First-principles data

At the DFT-r2SCAN level, AlGaN2 (Pmc21) shows a κ_l,avg (300 K) of 137.8 W/m·K and a κ_l,avg (300 K, no isotope scattering) of 145.4 W/m·K.